Computed values

δ-Al3Pd2 [No. 164], Pd-site Cu, 1-in-18 replacement
functional: SOGGA
substitutional energy: 1.36 eV

W4S7Te [Pm], I substituting for S (site 6 of 7), 1 in 28
functional: r²SCAN+D3(BJ)
substitutional energy: 2.67 eV

cotunnite HfO2, Hf-site Cu, 1-in-16 replacement
functional: MACE-MPA-0 (machine-learned potential)
substitutional energy: 11.22 eV

Al4ZrHf [No. 216], Zr-site Sc, 1-in-4 replacement
functional: r2SCAN
substitutional energy: 0.24 eV

perovskite GaYO3 [No. 62], O-site C (4-fold site), 1-in-24 replacement
functional: r²SCAN+D3(BJ)
substitutional energy: 8.68 eV

Zn2Hg2SeTe3 [No. 115], Te-site Cl (next to 2 Hg and 2 Zn), 1-in-12 replacement
functional: vdW-DF3-opt1
remark: doubtful: it includes the strain energy of another functional's geometry
substitutional energy: -0.26 eV

Zn2KBO3Br2 [No. 155], Zn-site Cd, 1-in-14 replacement
functional: HSE06
substitutional energy: 0.86 eV

Sn2Pd4Ca [No. 140], Pd-site Cu, 1-in-16 replacement
functional: HSE06
remark: doubtful
substitutional energy: 0.84 eV

chalcopyrite AgGaS2 [I-42d], Cr substituting for Ag, 1 in 8
functional: LDA
remark: doubtful: it includes the strain energy of another functional's geometry
substitutional energy: 0.89 eV

WCrMn4 [F-43m], Re substituting for W, 1 in 4
functional: AM05
remark: doubtful: it includes the strain energy of another functional's geometry
substitutional energy: -0.28 eV

InLa2Si2 [No. 127], Si-site Ge, 1-in-12 replacement
functional: HSE06
substitutional energy: -0.23 eV

Ga2AuPd2 [No. 127], Au-site Cu, 1-in-6 replacement
functional: SevenNet-l3i5 (machine-learned potential)
substitutional energy: 0.27 eV

GaInAsSb [No. 31], Ga-site Ge, 1-in-8 replacement
functional: PET-MAD-S 1.6 (machine-learned potential)
substitutional energy: 1.02 eV

Bi2O2Te [No. 139], Te-site Ge, 1-in-5 replacement
functional: r2SCAN
substitutional energy: 2.23 eV

Hf3CSb [No. 63], C-site B, 1-in-6 replacement
functional: rMS-RPBEl
remark: doubtful: it includes the strain energy of another functional's geometry
substitutional energy: 0.69 eV

In3Co2 [No. 164], Co-site Zn, 1-in-12 replacement
functional: PBEsol
substitutional energy: -0.24 eV

GeSb4Se7 [No. 164], Se-site Te (site 3 of 4), 1-in-28 replacement
functional: LDA
remark: doubtful: it includes the strain energy of another functional's geometry
substitutional energy: 0.32 eV

InGaSTe [P-6m2], Bi substituting for Te, 1 in 8
functional: rVV10
substitutional energy: 0.93 eV

In8PAs6Sb [No. 42], In-site Ge (next to 2 As, 1 P and 1 Sb), 1-in-16 replacement
functional: r2SCAN
remark: doubtful
substitutional energy: 1.30 eV

Co7Rh [No. 225], Rh-site Mn, 1-in-4 replacement
functional: r2SCAN
substitutional energy: -0.19 eV

GdAgSi [P-62m], Hf substituting for Gd, 1 in 9
functional: PBEsol
substitutional energy: 0.75 eV

WV4Ti [No. 216], W-site Cr, 1-in-4 replacement
functional: PET-OMat-S (machine-learned potential)
substitutional energy: 1.11 eV

HgSn2Pb3Te6 [No. 2], Te-site Bi (next to 3 Pb and 3 Sn), 1-in-18 replacement
functional: BEEF-vdW
remark: doubtful: it includes the strain energy of another functional's geometry
substitutional energy: 1.28 eV

SbSI [No. 12], I-site Br, 1-in-12 replacement
functional: HSE06+D3(BJ)
remark: doubtful: it includes the strain energy of another functional's geometry
substitutional energy: -0.15 eV

In3Cu8Mg [No. 156], In-site Si (next to 12 Cu, 3 In and 1 Mg), 1-in-9 replacement
functional: HSE06
substitutional energy: 0.94 eV

monoclinic fergusonite NbLuO4, Lu-site Pb, 1-in-4 replacement
functional: PBEsol
substitutional energy: 7.67 eV

Zn2HgSSe2 [No. 156], Hg-site Li, 1-in-4 replacement
functional: HSE06
remark: doubtful: it includes the strain energy of another functional's geometry
substitutional energy: -1.09 eV

SnGeSeTe [No. 8], Se-site P, 1-in-9 replacement
functional: MACE-MPA-0 (machine-learned potential)
remark: doubtful
substitutional energy: 1.01 eV

Fe5Si3 [No. 193], Fe-site Al (15-fold site), 1-in-20 replacement
functional: PET-OMat-S (machine-learned potential)
substitutional energy: 0.10 eV

PtCo2Y5 [No. 69], Co-site Fe, 1-in-8 replacement
functional: r2SCAN
remark: doubtful: it includes the strain energy of another functional's geometry
substitutional energy: 0.86 eV

ZrIBr2 [Cmcm], S substituting for Br, 1 in 16
functional: r²SCAN+D3(BJ)+SOC
remark: doubtful: it includes the strain energy of another functional's geometry
substitutional energy: -0.16 eV

Sr3CaHf4O12 [Pm], Ti substituting for Hf (site 2 of 2), 1 in 8
functional: r²SCAN+rVV10
remark: doubtful: it includes the strain energy of another functional's geometry
substitutional energy: 1.22 eV